Calculated properties

With PET-MAD-S 1.6 (machine-learned potential), we obtain for zinc-blende BP (F-43m) (-2.4% uniaxial strain along [001]) a strain energy of 6.176 meV per atom and a uniaxial tensile stress (negative in compression) of -7.010 GPa.

With SevenNet-l3i5 (machine-learned potential), we obtain for GdCuMnGe2 (I-4m2) (-3.6% biaxial strain in the (100) plane) a strain energy of 17.83 meV per atom and an avg. in-plane stress (+ = tension) of -4.932 GPa.

Calculations on trigonal calcium indium sulfide Ca2In2S5 (P-3m1) ((0001) biaxial strain, ε_∥ = +1.6%, ε_⊥ = 0) with LDA yield a strain energy of 4.496 meV per atom and an avg. in-plane stress (+ = tension) of 1.815 GPa.

With LDA, we obtain for hexagonal Br2 H1 Y1 (P63/mmc) ((0001) biaxial strain, ε = +1.2%) a strain energy of 2.319 meV per atom and an avg. in-plane stress (+ = tension) of 1.492 GPa.

Calculations on zinc-blende gallium mononitride (under uniaxial strain of +1.5% in the [111] direction) with r²SCAN yield a strain energy of 2.939 meV per atom and a uniaxial tensile stress (negative in compression) of 5.614 GPa.

Calculations on rock-salt burnt lime ((110) biaxial strain, ε = +1%) with LDA yield a strain energy of 2.189 meV per atom and an avg. in-plane stress (+ = tension) of 2.627 GPa.

Calculations on tetragonal yttrium scandium indium nitride YSc2InN4 (I4/mmm) (under uniaxial strain of +1% in the [110] direction) with PBEsol yield a strain energy of 1.127 meV per atom and a uniaxial tensile stress (negative in compression) of 2.955 GPa.

Calculations on tetragonal cadmium thioindate (I-42m) ([001], [100] shear strain component = +3%) with r²SCAN yield a strain energy of 1.546 meV per atom and a shearing stress of 0.637 GPa.

With r²SCAN, we obtain for zinc-blende beryllium selenide ((001) biaxial strain, ε = +1%) a strain energy of 1.537 meV per atom and an avg. in-plane stress (+ = tension) of 1.411 GPa.

Calculations on BaCaAs2 (P-6m2) (+2% uniaxial strain along [1-100]) with optB88-vdW yield a strain energy of 2.185 meV per atom and a uniaxial tensile stress (negative in compression) of 1.122 GPa.

With r²SCAN, we obtain for monoclinic calcium magnesium selenide CaMg5Se6 (C2/m) ((100) biaxial strain, ε = +1%) a strain energy of 1.772 meV per atom and an avg. in-plane stress (+ = tension) of 1.303 GPa.

With r²SCAN, we obtain for wurtzite CdS (P63mc) (+2% uniaxial strain along [11-20], other dimensions held) a strain energy of 2.180 meV per atom and a uniaxial tensile stress (negative in compression) of 1.655 GPa.